With DFT-HSE06, we obtain for a Cu2HgGeS3Se(010) slab (Cm, No. 8) (11.7 Å film) a calculated bandgap of 1.63 eV.

With DFT (LDA), we obtain for a neutral Ge interstitial in PbGe2Br6 (R-3m) (36-atom cell, from the pure elements) (remark: doubtful: it includes the strain energy of another functional's geometry) an E_form of 1.99 eV.

Calculations on a (100) slab of TiCo2Al (about 9 Å thick (on the ordered crystal's own axes), with Mg for the outermost Al) with DFT-PBEsol yield a spin polarization near EF of -25.06 % and a maximum atom-resolved spin moment of 1.070 μB.

With SOGGA, we obtain for an IrAu2Zn5(100) slab (I4/mmm, No. 139) (10.0 Å film) (remark: doubtful: it includes the strain energy of another functional's geometry) a surface energy per unit area of 1.48 J/m2.

Calculations on hafnium replacing zirconium (HfZr) (9-fold site) in Zr2Ni2Si3 (P2_1/m, No. 11) (1 in 8) with r2SCAN+SOC yield a density of states N(E) averaged over approximately EF ± 0.4 eV of 0.426 states/eV per atom.

With HSE03, we obtain for a SnZnO2(010) slab (Pm, No. 6) (5.1 Å film) a calculated bandgap of 2.04 eV.

With DFT-HSE06, we obtain for cobalt replacing platinum (CoPt) (site 3 of 3) in PtS (P4_2/m, No. 84) (6.25% Co) a cell parameter a of 6.418 Å, a c of 6.589 Å, an average distance from the dopant site to its 4 nearest neighbors of 2.304 Å and a change in cell volume per atom of -0.527 %.

With SOGGA, we obtain for gallium replacing platinum (GaPt) (next to 4 Al and 8 Pt) in ScPt6Al (P4/mmm, No. 123) (1 in 24) a density of states N(E) averaged over approximately EF ± 0.4 eV of 0.447 states/eV per atom.

Calculations on AsPSe3 (C2/m, No. 12) with HSE06+D3 yield an average volume per atom of 23.4 Å3/atom.

Calculations on ScAuIn5 (P4/mmm) with DFT-PBEsol yield a density of states N(E) averaged over approximately EF ± 0.4 eV of 0.452 states/eV per atom.

Calculations on LuBiO3 (R3c) with DFT-HSE06 yield a calculated smallest direct gap of 4.638 eV.

With DFT-HSE06, we obtain for Y3ScIn4 (P4/mmm, No. 123) a density of states N(E) averaged over approximately EF ± 0.2 eV of 0.406 states/eV per atom.

With DFT-HSE06, we obtain for a Hf2TiSiC4(11-20) slab (P3m1, No. 156) (6.8 Å film) an avg. NN distance rNN of 1.968 Å, a slab thickness d between the centres of the outermost atoms of 5.357 Å and a minimum nearest-neighbour distance of 1.816 Å.

Calculations on a (001) slab of SrCuSn2 (about 9 Å thick, with Pb for the outermost Sn) with DFT-HSE06 yield a calculated bandgap of 0.00 eV.

Calculations on nickel replacing copper (NiCu) in Ti6RhCu (Fmmm, No. 69) (1 in 4) with DFT-HSE06 yield a density of states N(E) averaged over approximately EF ± 0.4 eV of 0.696 states/eV per atom.

With DFT-PBEsol, we obtain for a neutral scandium vacancy (VSc) in Sc2Rh6B (Fm-3m, No. 225) (36-atom cell, from the pure elements) an E_form of 5.91 eV.

With SevenNet-0 (machine-learned potential), we obtain for a neutral indium vacancy (VIn) (site 3 of 8) in Au5In8Sb2 (Cm, No. 8) (45-atom cell, from the pure elements) an E_form of 0.39 eV.

With DFT (LDA), we obtain for a LaVO4(001) slab (I4_1/a, No. 88) (8.9 Å film) an IP of 7.10 eV.

With DFT-PBEsol, we obtain for Ag2CdGeSe3Te (Cm, No. 8) a Hill-averaged shear modulus GH of 14.47 GPa, a VRH-averaged elastic modulus E of 39.64 GPa, an isotropic Poisson ratio (VRH) of 0.369, a longitudinal acoustic velocity (polycrystalline average) of 3.444 km/s, a transverse acoustic velocity vT in polycrystalline form of 1.567 km/s and an elastic-constant Debye temperature TD of 175.4 K.

With DFT-r2SCAN, we obtain for an Ir8Rh(100) slab (I4/mmm, No. 139) (4.1 Å film) an avg. NN distance rNN of 2.537 Å, a slab thickness d between the centres of the outermost atoms of 2.494 Å and a minimum nearest-neighbour distance of 2.472 Å.

With r2SCAN-L, we obtain for ScCu4ZnAl2 (P4/mmm) a density of states N(E) averaged over approximately EF ± 0.4 eV of 0.378 states/eV per atom.

Calculations on Zn3Al2Se6 (R3, No. 146) with r2SCAN-L yield a calculated max. energy gap near EF of 2.128 eV and a calculated energy gap between occupied and unoccupied states of 2.128 eV.

With r2SCAN+SOC, we obtain for the (10-11) surface of ZrTa2Ir2Ga2 (R-3m) (3.7 Å film) a density of states N(E) averaged over approximately EF ± 0.2 eV of 1.011 states/eV per atom.

Calculations on niobium replacing tantalum (NbTa) in TaWMoCo9 (R3m, No. 160) (1 in 4) with PET-OMat-S (machine-learned potential) yield an energy of substitution of 0.32 eV.

Calculations on an isolated sheet of In2ZrI6 (R-3, No. 148) (1 layer) with rVV10 yield an EA of 4.30 eV.

With DFT (LDA), we obtain for InGaAl3O8 (Cm, No. 8) a density of states N(E) averaged over approximately EF ± 0.4 eV of 0.422 states/eV per atom.

Calculations on Sr2Pt3NiAl4 (P-4m2, No. 115) with DFT-HSE06 yield a density of states N(E) averaged over approximately EF ± 0.4 eV of 0.412 states/eV per atom.

With DFT-r2SCAN, we obtain for NbPd2Al3 (P4/mmm, No. 123) a density of states N(E) averaged over approximately EF ± 0.4 eV of 0.337 states/eV per atom.

With HISS+SOC, we obtain for a Ba3Si2As4(001) slab (C2/c, No. 15) (9.7 Å film) an IP of 4.23 eV.

With TM, we obtain for a TiGeN2O(010) slab (Cc, No. 9) (12.0 Å film) an IP of 5.23 eV.

Calculations on a BaAg2GaSn(100) slab (P4/nmm, No. 129) (4.7 Å film) with CHGNet 0.3.0 (machine-learned potential) yield a surface energy per unit area of 0.27 J/m2.

Calculations on CaYSe2 (P4/mmm, No. 123) with MACE-MPA-0 (machine-learned potential) yield a C44 of 28.54 GPa and an isotropic Poisson ratio (VRH) of 0.240.